At the rev-vdW-DF2 level, the step Rh(acac)3* → Rh(acac)2* + acac* on the (111) face of rhodium precovered by 1.3 acetylacetonate adsorbates per nm² (1.57 nm² cell, acac: acetylacetonate) (remark: DFT didn't follow the whole path; further bonds break past the saddle) shows a Rh-O distance in the transition state (breaking bond) of 3.12 Å, a magnitude of the transition state's imaginary frequency (rigid slab) of 376 cm-1, a net Bader charge on the adsorbate in the transition state of -0.93 e and a zero-point correction to the forward barrier of -0.05 eV.